Calculated properties

crystal	symmetry	case	method	remark	result
SnGeO2	Cmc21	-	optB88-vdW	-	calculated electronic band gap 1.53 eV
In2AlNSb2	P3m1, #156	-	PBE+D4	-	D(E) averaged from about 0.2 eV below to about 0.2 eV above E_F 0.207 states/eV per atom
K2AuCl3	P-3m1, #164	-	PBE+D3	-	electron band mass 0.58 m_e
La3Ni20P6	Fm-3m, #225	-	DFT-PBE	-	magnetization M 0.00 μB/atom
Sb2Fe2Al2O9	Pbam	-	PBE+U	-	magnetization M 0.00 μB/atom
Y2GeSiO7	Cm, #8	uniaxial [001] strain of +1%	DFT-PBEsol	-	electron band mass 0.47 m_e
alpha-Zr	P63/mmc	-	DFT-PBEsol	-	lowest q = 0 optical phonon frequency ν_opt (minus sign if imaginary) 69.30 1/cm
PtSTe	P-6m2, #187	-	rSCAN	-	D(E) averaged from about 0.2 eV below to about 0.2 eV above E_F 0.531 states/eV per atom
Sr3CuFe2O6	P4/mmm, #123	-	DFT-PBE	-	calculated electronic band gap 0.00 eV
Mn2FePtNi12	Pmmm	-1% biaxial strain in the (010) plane	DFT-PBEsol	-	longest Fe–neighbour distance in the first coordination sphere 2.485 Å; out-of-plane strain ε_⊥ for the (010) orientation 1.141 %
V6PtPd	P4/mmm, #123	-	PW91	-	D(E) averaged from about 0.2 eV below to about 0.2 eV above E_F 1.286 states/eV per atom
Sn4CuAu3	P-3m1, #164	biaxial ε_∥ = -1%, (0001) plane	PBE+D3	doubtful: it includes the strain energy of another functional's geometry	E(ε) − E(0) -4.039 meV per atom
Al4O4TeSe	Cmmm, #65	-	SevenNet-l3i5 (machine-learned potential)	-	V/N 13.0 Å³ per atom
ordered Al0.5Ga0.5N	P3m1, #156	-	HSE06@PBE	-	calculated electronic band gap 4.22 eV
3R-TaS2	R3m, #160	-	DFT (LDA)	-	D(E) averaged from about 0.2 eV below to about 0.2 eV above E_F 0.745 states/eV per atom; Fermi velocity averaged over the Fermi surface 2.774 10⁵ m/s
ordered Mg0.5Zn0.5Se	R3m, #160	-	MACE-MPA-0+D3(BJ) (machine-learned potential)	-	elastic stiffness constant C44 16.63 GPa; Hill-averaged Poisson ratio 0.338; longitudinal sound speed in the polycrystalline material 4.462 km/s; polycrystalline transverse sound velocity 2.208 km/s; Debye temperature derived from elastic moduli 254.3 K